DFT results

K₂LaReN₄ [I4̄], (100) surface plane, 6.1 Å film / r2SCAN meta-GGA / surface energy 0.19 J/m²
LaPdSi [P6₃/mmc], (112̄0) surface plane, 8.4 Å film / r2SCAN meta-GGA / work function 3.75 eV
Mg₅Zn₄Al₄ [I4/m] / DFT (PBEsol) / lowest optical phonon at the zone centre (negative if imaginary) 74.63 cm⁻¹
TiMoSe₄ [C2/m], ultrathin sheet, 1 layer / r²SCAN+D3(BJ) / density of states within about 0.2 eV of the Fermi level 0.542 states/eV per atom
Zr₃Ti₃SiAs₂ [P6̄2m], (101̄0) surface plane, 6.0 Å film / DFT (PBEsol) / work function 3.63 eV
Ti₃TaAl₈ [Amm2], Nb substitutional on Ti (site 1 of 3), 1 in 9 / DFT (PBEsol) / substitution energy 0.26 eV
Cd2BiAsO6 [Cmc21], neutral Cd interstitial, 40-atom cell / r2SCAN meta-GGA / largest shift of a host atom 1.593 Å
lead tetroxide [Pbam], (100) surface plane, 13.6 Å film / DFT (PBEsol) / electron affinity 4.84 eV
Pt₂NiAg, (112̄0) slab, about 8 Å thick, with Cu for the outermost Ag / DFT (PBEsol) / net magnetic moment 0.35 μB per atom
Ba₂PtSi [R3m] / r²SCAN+SOC (remark: doubtful: it includes the strain energy of another functional's geometry) / formation energy -0.74 eV per atom
ordered In₀.₄Ga₀.₆As₀.₆Sb₀.₄ [Cm] / PET-OMat-S (machine-learned potential) (remark: without LO-TO splitting) / highest zone-center phonon frequency 233 cm⁻¹
Sr₄Mg₂In₆Al₇Cd [C2], close pair / r²SCAN+rVV10 (remark: doubtful) / interaction energy of the pair (negative for attraction) 0.117 eV
Pt₂CuGa [I4/mmm], (100) surface plane, 4.0 Å film / HSE06 hybrid DFT / theoretical band gap 0.00 eV
ZB indium monophosphide, Hf substitutional on In, 1 in 16 / r2SCAN meta-GGA / lattice constant a 5.909 Å / mean distance from the doped site to its 4 nearest neighbours 2.516 Å / change in volume per atom 0.212 %
wadsleyite-type zinc orthosilicate, Mn substitutional on Si, 1 in 4 / r²SCAN-L (remark: doubtful: it includes the strain energy of another functional's geometry) / substitution energy 3.63 eV
Pt₂AuAg₃ [P3̄m1], Pb substitutional on Ag, 1 in 18 / AM05 / density of states within about 0.4 eV of the Fermi level 0.418 states/eV per atom
TaWMo₂Se₈ [Imm2] / SCAN+rVV10 / density of states within about 0.4 eV of the Fermi level 0.252 states/eV per atom
Sn5Ge2Si3 [Imm2], neutral Ge vacancy (site 1 of 2), 30-atom cell, from the pure elements / DFT (PBEsol) / formation energy 0.35 eV
Ti₂RuAl₃ [P6₃/mmc], (101̄0) surface plane, 4.4 Å film / HISS+SOC / theoretical band gap 0.00 eV
Y₂Ru₃CoSi₄ [P4̄m2], Fe substitutional on Co, 1 in 4 / vdW-DF2 (remark: doubtful: it includes the strain energy of another functional's geometry) / substitution energy 0.44 eV
Pd₅Ni [R32] / DFT (PBEsol) / transverse speed of sound in a polycrystal 2.186 km/s / elastic Debye temperature 304.2 K
InGa2AlP4 [I-4], Cd substituting for Al, 1 in 4 / r²SCAN+D4 / substitution energy 2.04 eV
Cs4Se2TeS3 [P1] / HSE06 hybrid DFT / mean distance from Te to its nearest neighbour 2.573 Å
Pt₈In [I4/mmm] / HSE06 hybrid DFT (remark: doubtful: it includes the strain energy of another functional's geometry) / formation energy -0.24 eV per atom
CuPd₄O₈ [R3m] / WC / net magnetic moment 0.00 μB per atom
NiAuIn₂ [P3̄m1], (112̄0) surface plane, 6.2 Å film / r2SCAN meta-GGA / surface energy 0.95 J/m²
KTl [P6₃/mmc], (112̄0) surface plane, 10.7 Å film / r2SCAN meta-GGA / surface energy 0.28 J/m²
TaPd₃ [P2₁/m], (100) surface plane, 9.5 Å film / TM / work function 4.83 eV
Ca₆SeTe₂S₃ [C2] / DFT (PBEsol) / formation energy -1.94 eV per atom
ZrBrCl, Se substituting for Cl in a sheet, 12.5% Se / HISS (remark: doubtful: the step to a band edge, which was taken from another method's bands, may not hold here) / theoretical widest gap near the Fermi level 1.069 eV / theoretical gap between filled and empty levels 1.069 eV
InAl₂Ga₃Te₃Se₃ [Cm] / optB88-vdW (remark: doubtful: it includes the strain energy of another functional's geometry) / energy of mixing from InGa5Te3Se3 and InAl5Te3Se3 in the Cm structure -19.98 meV/atom
La₃Ni₄Si₂ [C2/m] / DFT (PBEsol) / bulk modulus 87 GPa